Computed values

Within PET-OMat-S (machine-learned potential), Ta2NbRu9 (No. 65) is found to have a shear modulus (Hill average) of 115.0 GPa, a Young's modulus (Hill average) of 299.9 GPa and a Poisson's ratio (Hill average) of 0.304.
Within GGA-PBEsol, ordered Ba0.5Sr0.5Hf0.5Ti0.5O3 (No. 25) is found to have a shear modulus (Hill average) of 91.09 GPa, a Young's modulus (Hill average) of 227.8 GPa, a highest zone-centre vibration of the computed cell of 788.4 cm⁻¹, a Poisson's ratio (Hill average) of 0.251, a longitudinal speed of sound in a polycrystal of 6.315 km/s and a transverse speed of sound in a polycrystal of 3.642 km/s.
Ag2CuSn (No. 11) was studied in PET-OMAD-S (machine-learned potential), where its shear modulus (Hill average) equals 27.53 GPa and its Young's modulus (Hill average) equals 75.65 GPa.
Si6Sn5Ge (P31m) was studied in PET-OMat-S (machine-learned potential), where its shear modulus (Hill average) equals 36.93 GPa, its Young's modulus (Hill average) equals 90.59 GPa, its highest zone-centre vibration of the computed cell equals 422.4 cm⁻¹, its energy of mixing from SiGe and SiSn in the P-6m2 structure equals 9.307 meV/atom, its Poisson's ratio (Hill average) equals 0.226 and its Vickers hardness (empirical estimate) equals 5.577 GPa.
Within MACE-MPA-0 (machine-learned potential), CuGaS2 (P3m1) is found to have a shear modulus (Hill average) of 25.00 GPa, a Young's modulus (Hill average) of 66.70 GPa, an elastic constant C11 of 106.2 GPa, an elastic constant C12 of 56.60 GPa, an elastic constant C13 of 38.76 GPa and an elastic constant C33 of 123.2 GPa.
Sc3InGa2N6 (C2) was studied in PET-OMat-S+D3(BJ) (machine-learned potential), where its shear modulus (Hill average) equals 111.7 GPa, its Young's modulus (Hill average) equals 283.3 GPa, its highest zone-centre vibration of the computed cell equals 644.6 cm⁻¹, its energy of mixing from ScInN2 and ScGaN2 in the C2 structure equals 14.13 meV/atom, its Poisson's ratio (Hill average) equals 0.268 and its longitudinal speed of sound in a polycrystal equals 7.694 km/s.
Mg3CdZn2O6 (No. 156) was studied in MACE-MPA-0 (machine-learned potential), where its shear modulus (Hill average) equals 70.82 GPa, its Young's modulus (Hill average) equals 184.2 GPa, its highest zone-centre vibration of the computed cell equals 546.3 cm⁻¹, its Poisson's ratio (Hill average) equals 0.300, its longitudinal speed of sound in a polycrystal equals 6.745 km/s and its transverse speed of sound in a polycrystal equals 3.603 km/s.
Within PET-OMat-S (machine-learned potential), LiBC5 (No. 38) is found to have a shear modulus (Hill average) of 88.81 GPa and a Young's modulus (Hill average) of 216.6 GPa.